Computed values

Calculations on HfZrGa2 [C2] (-4.5% biaxial strain in the (100) plane) with PBEsol yield a near-Fermi-level density of states (DOS, window half-width ≈ 0.4 eV) of 0.625 states/eV per atom, an E(ε) − E(0) of 68.21 meV/atom and an average of the two in-plane principal stresses (tension taken as positive) of -13.30 GPa. With r2SCAN, we obtain for WVO4 [I4_1md, tetragonal] a near-Fermi-level density of states (DOS, window half-width ≈ 0.4 eV) of 0.357 states/eV per atom. With HSE06, we obtain for Ir2Pd2CoNi3Si4 [Fmm2, orthorhombic] (ordered, space group Fmm2) a near-Fermi-level density of states (DOS, window half-width ≈ 0.4 eV) of 0.334 states/eV per atom. With PBEsol, we obtain for K2VCl3F [Immm, orthorhombic] (ISPIN = 1) a near-Fermi-level density of states (DOS, window half-width ≈ 0.4 eV) of 0.819 states/eV per atom and a ΔE with respect to the FM-initialized state of 1118 meV per V atom. With AM05, we obtain for Hf4GaSe8 [F-43m, cubic] a near-Fermi-level density of states (DOS, window half-width ≈ 0.4 eV) of 0.448 states/eV per atom. With PBEsol, we obtain for Cu3AgPb2Te6 [P1] (+3% uniaxial strain along [001]) a near-Fermi-level density of states (DOS, window half-width ≈ 0.4 eV) of 0.541 states/eV per atom, an E(ε) − E(0) of 3.145 meV/atom and a σ_uniaxial (tensile > 0) of 1.039 GPa. With GFN1-xTB (tight binding), we obtain for ReMo3S8 [Imm2, orthorhombic] a near-Fermi-level density of states (DOS, window half-width ≈ 0.4 eV) of 0.236 states/eV per atom. Calculations on Ti4ZnRh [P4/nmm, tetragonal] (at 8 gigapascals) with vdW-DF-cx yield a near-Fermi-level density of states (DOS, window half-width ≈ 0.4 eV) of 0.705 states/eV per atom. Calculations on Ni2AgPb [Fm-3m, cubic] with MVS yield a near-Fermi-level density of states (DOS, window half-width ≈ 0.4 eV) of 0.580 states/eV per atom. With r2SCAN, we obtain for La4AsS7 [P-4m2, tetragonal] a near-Fermi-level density of states (DOS, window half-width ≈ 0.4 eV) of 0.172 states/eV per atom. Calculations on La4Zn4Al3In [Pm, monoclinic] with HISS yield a near-Fermi-level density of states (DOS, window half-width ≈ 0.4 eV) of 0.416 states/eV per atom. With HSE06, we obtain for Mg2Pd5Ag3Au2 [Cm, monoclinic] (at 2.5 gigapascals) a near-Fermi-level density of states (DOS, window half-width ≈ 0.4 eV) of 0.248 states/eV per atom. Calculations on ZrMoSi [Pnma, orthorhombic] with vdW-DF3-opt1 yield a near-Fermi-level density of states (DOS, window half-width ≈ 0.4 eV) of 0.485 states/eV per atom. Calculations on Fe4CoNi15 [P4/mmm, tetragonal] (-1% strain applied along the [110] axis) with HSE06 yield a near-Fermi-level density of states (DOS, window half-width ≈ 0.4 eV) of 0.253 states/eV per atom, an electron spin polarization in an energy window around E_F of -21.85 % and a maximum local spin moment of 3.501 μ_B. Calculations on Ba4NiAgO8 [Cmmm] (+2% uniaxial strain along [100], other dimensions held) with r2SCAN yield a near-Fermi-level density of states (DOS, window half-width ≈ 0.4 eV) of 0.619 states/eV per atom, an electron spin polarization in an energy window around E_F of -27.11 %, a maximum local spin moment of 0.272 μ_B, an E(ε) − E(0) of 2.190 meV/atom and a σ_uniaxial (tensile > 0) of 3.016 GPa. With SCAN+rVV10, we obtain for Sr2PdLiAs2 [Pmma, orthorhombic] a near-Fermi-level density of states (DOS, window half-width ≈ 0.4 eV) of 0.285 states/eV per atom.